Ruddlesden-Popper Ba2ZrO4 (I4/mmm), point defect Cs_Ba, 1 of 10 replaced; BEEF-vdW (remark: doubtful); net spin moment of the cell 0.997 μB